Simulation summary

K₃Sb₄O₁₀(BO₃) (P-1) was studied in r²SCAN with independent particles and HSE06's gap, where its high-frequency dielectric constant ε∞ in the independent-particle approximation equals 3.01, its Abbe value equals 42.1 and its abs. coeff. (589 nm) equals 0.00 per μm.

Within PBE with independent particles and HSE06's gap, TmAg₂AsS₄ (P2) (gap: HSE06, wavelength: 589, thickness: 500) is found to have a high-frequency dielectric constant ε∞ in the independent-particle approximation of 9.66.

cesium lead tantalum oxide (CsPb₂Ta₃O₁₀) (Amm2) (gap: HSE06, wavelength: 589, thickness: 500) was studied in r²SCAN with independent particles and HSE06's gap, where its high-frequency dielectric constant ε∞ in the independent-particle approximation equals 4.53.

AuSiSb (R3m) was studied in r²SCAN with independent particles and r²SCAN's gap, where its high-frequency dielectric constant ε∞ in the independent-particle approximation equals 11.35 and its polarization anisotropy of the absorption onset equals 0.04 eV.

NaTaN2 (R-3m) was studied in r²SCAN+rVV10 with independent particles and HSE06's gap, where its high-frequency dielectric constant ε∞ in the independent-particle approximation equals 7.39, its polarization anisotropy of the absorption onset equals 0.27 eV, its theoretical maximum solar cell efficiency for a film 500 nm thick equals 3.9 % and its abs. coeff. (589 nm) equals 0.00 per μm.

Within an independent-particle absorption spectrum (r²SCAN, shifted to HSE06's gap), calcium zinc nitride (Ca₂ZnN₂) (I4/mmm) is found to have a high-frequency dielectric constant ε∞ in the independent-particle approximation of 5.63, a polarization anisotropy of the absorption onset of 0.04 eV and a calculated energy of the absorption threshold above the fundamental gap of 0.96 eV.

Within r²SCAN with independent particles and HSE06's gap, potassium nitride (KN₃) (C2/m) (gap: HSE06, wavelength: 589, thickness: 500) is found to have a high-frequency dielectric constant ε∞ in the independent-particle approximation of 2.97. As measured, KN3 (I4/mcm) has an electronic permittivity of 2.3.

strontium aluminum oxide (Sr₃Al₂O₆) (I4/mmm) was studied in r²SCAN with independent particles and HSE06's gap, where its high-frequency dielectric constant ε∞ in the independent-particle approximation equals 3.24, its Abbe value equals 47.1, its polarization anisotropy of the absorption onset equals 0.68 eV and its abs. coeff. (589 nm) equals 0.00 per μm.

Within r²SCAN+rVV10 with independent particles and HSE06's gap, potassium gold antimonide (K₂AuSb) (Cmcm) is found to have a high-frequency dielectric constant ε∞ in the independent-particle approximation of 7.63, a polarization anisotropy of the absorption onset of 0.47 eV, a theoretical maximum solar cell efficiency for a film 500 nm thick of 20.5 % and an abs. coeff. (589 nm) of 3.37 per μm.

Within r²SCAN+rVV10 with independent particles and r²SCAN+rVV10's gap, Sn3S2Cl2 (R-3m) is found to have a high-frequency dielectric constant ε∞ in the independent-particle approximation of 11.90 and a polarization anisotropy of the absorption onset of 0.28 eV.

monoclinic Ga₂Se₃ was studied in r²SCAN+rVV10 with independent particles and r²SCAN+rVV10's gap, where its high-frequency dielectric constant ε∞ in the independent-particle approximation equals 7.65 and its polarization anisotropy of the absorption onset equals 0.53 eV. As measured, Ga2Se3 (phase not stated) has an electronic permittivity of 8.9.

Within an independent-particle absorption spectrum (r²SCAN+rVV10, shifted to HSE06's gap), β-SnF₂ (P2₁2₁2₁) is found to have a high-frequency dielectric constant ε∞ in the independent-particle approximation of 3.46, a polarization anisotropy of the absorption onset of 0.02 eV and a calculated energy of the absorption threshold above the fundamental gap of 0.64 eV.